First-principles data

lanthanum diarsenide (P21/c), at 600 K / r²SCAN+rVV10 / size of cubic forces relative to harmonic forces in per cent for classical thermal motion 27 / percent of heat-carrying phonon scattering due to four-phonon processes 8 / percentage contribution of tunneling to thermal conductivity 7